Computed values

compound & symmetry & system & functional & molecular-field Néel point (fit to ordered spin states) [K] & Curie-Weiss temperature from energy mapping [K] & spin-wave bandwidth (total-energy mapping method) [meV] & magnon velocity from energy mapping [km s⁻¹] & expt. \\
\hline
FeF4 & P21/c & transition: Néel & r2SCAN+U fit to orders & 72 & -106 & 9 & 2.9 & - \\
CoLaO$_4$Sr & C2/m & transition: Néel & r2SCAN+U fit to orders & 108 & -69 & 17 & 12.0 & CoLaO4Sr (K2NiF4 type, I4/mmm): Curie-Weiss temperature = -1400 K (powder, Curie-Weiss fit above 600 K, Faraday method) \\